Simulation summary

compound; system; functional; shortest Al-N distance to the leaving group in the reactant geometry [Å]; longest Al-N contact to the leaving ligand before dissociation, in the reactant [Å]; overall Wiberg-Mayer bond order between the leaving ligand and the rest of the complex; QTAIM charge of the leaving ligand in the reactant [e]; ΔE_elec for dissociation into unrelaxed fragments [kJ/mol]
gas-phase reaction AlCl2(Me-amd) → AlCl2 + Me-amd; Me-amd: N,N'-dimethylacetamidinato; PBE0-D3(BJ); 1.894; 1.897; 0.98; -0.78; 545